MoSSe (C2/m, monoclinic), 2D sheet, 1 ML / rev-vdW-DF2 / mean electron mass: 0.52 m_e
WS2, As(S) defect in a sheet, 1 of 24 replaced / PBEsol / work function: 5.79 eV